DFT results

Within HSE06+D3, In₃Al₃Se₂Te₄ in Cm is found to have a calculated smallest direct gap of 1.938 eV.